DFT results

ordered Hf0.5Ti0.5B (Pmc21) (ε_[100] = +2%, uniaxial) was studied in revPBE, where its density of states within about 0.2 eV of the Fermi level equals 0.505 states/eV per atom, its energy relative to the unstrained cell equals 6.152 meV/atom and its uniaxial stress, positive in tension equals 8.447 GPa.

Ba3ScFeO6 (R-3c) was studied in PBE+U, where its net magnetic moment equals 0.0 μB per atom.

YInAlGaO6 (R3) ((0001) biaxial strain, ε = -0.5%) was studied in HSE06@PBE, where its theoretical band gap equals 4.5 eV.

NiSb2 (Pnnm) (+1.2% biaxial strain in the (001) plane) was studied in DFT (PBE), where its longest distance from Ni to its first shell of neighbours equals 2.601 Å and its strain normal to the (001) plane equals -1.133 %.

Within DFT (r2SCAN), Zr3Ga2 (P4/mbm) (under +4.5% shear between [100] and [001]) is found to have a mean distance to the nearest neighbour of 2.697 Å, a shortest distance from Zr to its first shell of neighbours of 2.743 Å and a longest distance from Zr to its first shell of neighbours of 3.707 Å.

Within PET-OMAD-S (machine-learned potential), PbSi3CGe3 (Pmm2) (remark: without LO-TO splitting) is found to have a highest zone-center phonon frequency of 743 cm⁻¹.

Within DFT (PBEsol), ordered Ga1.5Al0.5O3 (Cm) (ε_[100] = +1.2%, uniaxial) is found to have a mean electron effective mass of 0.27 electron masses.

LiCo6Bi4 (P-6m2) was studied in WC, where its net magnetic moment equals 0.4 μB per atom.

Experimentally, unstrained ScN (Fm-3m) has a Debye temperature of 721 K. ScN (F-43m) (on the lattice of InN) was studied in MACE-MPA-0 (machine-learned potential), where its longitudinal speed of sound in a polycrystal equals 6.865 km/s, its transverse speed of sound in a polycrystal equals 3.561 km/s and its elastic Debye temperature equals 468.9 K.

Within DFT-LDA, VMoH (Cm) is found to have a formation energy of -0.2 eV per atom.

Li16Nb2N8O (R-3) ((11-20) biaxial strain, ε = +1.5%) was studied in HSE06@PBE, where its theoretical band gap equals 4.5 eV.

Within DFT (PBEsol), ZnAl2SiN4 (Pm) is found to have a mean distance from the Si site to its 4 nearest neighbours of 1.781 Å.

Ga7CCl12 (R-3) (at a pressure of 4 GPa) was studied in DFT (PBE), where its change in volume equals -9.900 %.

Within DFT (PBEsol), delafossite ScCuO2 (R-3m) (ε_[0001] = +2.4%, uniaxial) is found to have an energy relative to the unstrained cell of 6.839 meV/atom and a uniaxial stress, positive in tension of 7.419 GPa.

ordered Sc0.5Ga0.5N (R-3m) (lattice fixed to that of ScAlN2) was studied in DFT (PBEsol), where its mean distance to the nearest neighbour equals 2.122 Å and its mean distance from the Ga site to its 6 nearest neighbours equals 2.108 Å.

hexagonal close-packed ruthenium ((10-10) biaxial strain, ε = +1.5%) was studied in PET-OMAD-S (machine-learned potential), where its lowest optical phonon at the zone centre (negative if imaginary) equals 198.0 cm⁻¹.